compound, space group, method, result
Sr2NiPt3Sn4, #115, r2SCAN meta-GGA, unscreened plasma energy of free electrons 4.51 eV; least unscreened plasma energy over polarisations 3.00 eV; lowest plasmon 12.35 eV; plasmonic quality −ε1/ε2 at 633 nm 0.60; sunlight absorbed by an opaque piece 37 %; daylight through a 10 nm film 35 %
TaNiPt4, #65, r2SCAN meta-GGA, interband ε2 (3 eV) 26; interband ε2 (5 eV) 8.5
Nd2Mn3Cu9P7, #174, r2SCAN meta-GGA, plasma frequency 1.14 eV; rms Fermi velocity 2.85 ×10⁵ m/s; resistivity times mean free path 114 ×10⁻¹⁶ Ω m²; lowest plasma frequency 0.92 eV; highest plasma frequency 1.48 eV; resistivity times mean free path along best axis 67.7 ×10⁻¹⁶ Ω m²
SrNb3O7N, #8, r2SCAN shifted to the HSE06 gap, refractive index at long wavelengths 2.20; electronic permittivity 4.83; refractive index at 589 nm 2.29; birefringence at long wavelengths 0.088; birefringence at 589 nm 0.097; Abbe number 16